Simulation summary

| Crystal | Space group | Case | Theory | Remark | Conduction band minimum below the vacuum level [eV] | experimental value |
|---|---|---|---|---|---|---|
| (001)-oriented scheelite-type WBaO₄ surface | No. 88 | 2 O termination above BaW, from the bulk band edges | DFT-HSE06 | - | 1.8 | - |
| gallium aluminum nitride GaAlN₂ | No. 26 | (100)-oriented surface, AlN termination above GaN, from the bulk band edges | DFT-r2SCAN | - | 2.5 | - |
| Bi4Ge3O12 | I-43d | (100) surface, ending in half a plane of Bi over O (out of GeO4), half a plane of O, half a plane of Ge, 2 O, half a plane of O, 2 Bi, GeO3 (out of GeO4), half a plane of Bi and 2 O, from the bulk band edges | DFT-HSE06 | - | 1.4 | - |
| (021)-oriented Cu₂SiTe₃ surface | No. 9 | Cu termination above Te, Cu, Te and Cu, from the bulk band edges | r2SCAN+rVV10 | - | 4.5 | - |
| (010)-oriented orthorhombic perovskite PbSrO₃ surface | - | SrO termination above O, from the bulk band edges | DFT-r2SCAN | - | 3.6 | - |
| (110)-oriented gamma-Mg₂GeO₄ surface | - | a half-occupied layer of MgO₂ termination above MgGeO₂, from the bulk band edges | DFT-HSE06 | - | 3.5 | - |
| (110)-oriented GeVO₄ surface | No. 65 | O termination above Ge, from the bulk band edges | DFT-HSE06 | - | 5.9 | - |
| (100)-oriented tetragonal ZrO₂ surface | - | ZrO₂ termination above ZrO₂, from the bulk band edges | DFT-r2SCAN | - | 1.4 | ZrO2 (phase not stated): electron affinity = 2.5 eV |
| (100)-oriented beta-ZnB₄O₇ surface | - | O termination above B, from the bulk band edges | DFT-HSE06 | - | 3.1 | - |
| magnesium chromium oxide MgCr₂O₄ | No. 63 | (130)-oriented surface, O termination above Mg, from the bulk band edges | DFT-HSE06 | - | 1.1 | - |
| scandium aluminum nitride ScAl₇N₈ | No. 8 | (021)-oriented surface, ScAl₃N₄ termination above N, from the bulk band edges | DFT-r2SCAN | - | 0.6 | - |
| calcium rhodium niobium oxide Ca₂RhNbO₆ | No. 14 | (10-1)-oriented surface, 2 O termination above O, from the bulk band edges | DFT-r2SCAN | - | 3.6 | - |
| (001)-oriented MoSmO₄F surface | No. 14 | O termination above F (out of OF), O (out of OF) and Mo, from the bulk band edges | DFT-r2SCAN | 4f levels left out | 4.7 | - |
| CdGeN2 | Pna21 | (100) surface, ending in N over CdGe, from the bulk band edges | DFT-HSE06 | - | 4.1 | - |
| barium magnesium titanium oxide BaMg₂Ti₂O₇ | No. 44 | (010)-oriented surface, a half-occupied layer of BaO termination above TiO₂, from the bulk band edges | DFT-HSE06 | - | 1.4 | - |
| (110)-oriented Ca₅Sb₂As₂ surface | No. 64 | a half-occupied layer of Ca termination above Ca and Sb, from the bulk band edges | r2SCAN+rVV10 | - | 3.1 | - |
| MgZnSe2 | Pmc21 | (100) surface, ending in ZnSe over MgSe, from the bulk band edges | DFT-HSE06 | - | 3.8 | - |
| Ca3Ti2O7 | I4/mmm | (001) surface, ending in O over Ca, from the bulk band edges | DFT-HSE06 | - | 2.1 | - |
| iridarsenite (IrAs₂) | - | (001)-oriented surface, As termination above As and Ir, from the bulk band edges | DFT-HSE06 | - | 4.1 | - |
| (001)-oriented Cd₄TeSe₃ surface | No. 25 | a half-occupied layer of Cd termination above TeSe, from the bulk band edges | r2SCAN+rVV10 | - | 4.5 | - |
| potassium nickel chloride KNiCl₃ | No. 185 | (10-10)-oriented surface, Cl termination above KNiCl, from the bulk band edges | DFT-HSE06 | - | 3.5 | - |
| NaAlH4 | I41/a | (101) surface, ending in Na over H, from the bulk band edges | DFT-r2SCAN | - | 0.8 | - |
| tungsten molybdenum sulfide WMoS₄ | No. 35 | (010)-oriented surface, 2 S termination above WMo, from the bulk band edges | r2SCAN+rVV10 | - | 4.4 | - |
| (011)-oriented pseudobrookite-type TiGa₂O₅ surface | - | a half-occupied layer of O termination above GaTiO, from the bulk band edges | DFT-HSE06 | - | 3.4 | - |